DFT results

Crystal, Symmetry, Case, Theory, WF [eV]
L12 TiAl₃(111), #221, 11.4 Å film, r2SCAN+rVV10, 4.5